DFT results

When a Ga atom (with a share of the trapped electrons; neighbours O at 1.86, 1.91 and 1.92 Å; nearest metal Zn at 2.41 Å; 1.97 Å from the defect) at an O vacancy (charge 0; the missing O was bonded to 2 In, 1 Ga and 1 Zn; nearest metals Zn at 1.7 Å, Ga at 2.0 Å, In at 2.4 Å, In at 2.6 Å and Ga at 3.2 Å) in amorphous In-Ga-Zn-O (In:Ga:Zn = 4:1:1) is calculated with LAK on r2SCAN geometries (remark: such values missed their lab check; a learned potential made the glass), the ⁷¹Ga NMR quadrupolar coupling parameter C_Q is -20.4 MHz and the quadrupolar asymmetry parameter η_Q is 0.60.

We ran LAK on r2SCAN geometries on a Ga atom (bonded to 5 O; 3.71 Å from the defect) at interstitial H (charge -1; as H on metal; nearest metals In at 1.8 Å, In at 1.9 Å, In at 2.9 Å, In at 3.0 Å and Ga at 3.7 Å) in amorphous In-Ga mixed oxide with a molar In-to-Ga ratio of 2:1 (remark: such values missed their lab check; a learned potential made the glass; usually not the lowest form at this charge) and found that its ⁷¹Ga NMR quadrupolar coupling parameter C_Q is 24.2 MHz.

When a Ga atom (neighbours O at 1.83, 1.87, 1.89 and 2.24 Å; H at 1.72 Å; nearest metal Ga at 2.85 Å; 1.72 Å from the defect) at an O vacancy holding one H (charge -1; as H on metal; the missing O was bonded to 1 In and 3 Ga; nearest metals Ga at 1.7 Å, Ga at 1.9 Å, Ga at 2.2 Å, In at 2.5 Å and Ga at 3.4 Å) in amorphous In-Ga oxide (In:Ga = 1:2) is calculated with HSE06 on r2SCAN geometries (remark: such values missed their lab check; a learned potential made the glass; it may ionize in a larger cell; metals trap two of the electrons, and in HSE06 such forms are almost never as stable as charge +1), the ⁷¹Ga NMR quadrupolar coupling parameter C_Q is -30.4 MHz and the quadrupolar asymmetry parameter η_Q is 0.34.

We ran LAK on r2SCAN geometries on a Ga atom (neighbours O at 1.88, 1.93, 1.96 and 2.00 Å; H at 1.72 and 1.91 Å; nearest metal Zn at 2.97 Å; 1.7 Å from the defect) at an O vacancy holding two H (charge 0; as two H on metals; the missing O was bonded to 2 Ga and 1 Zn; nearest metals Ga at 1.7 Å, Zn at 1.8 Å, Ga at 2.1 Å, Ga at 3.0 Å and Ga at 3.3 Å) in amorphous Ga-Zn mixed oxide with a molar Ga-to-Zn ratio of 2:1 (remark: such values missed their lab check; a learned potential made the glass) and found that its ⁷¹Ga NMR quadrupolar coupling parameter C_Q is -7.2 MHz and its quadrupolar asymmetry parameter η_Q is 0.45.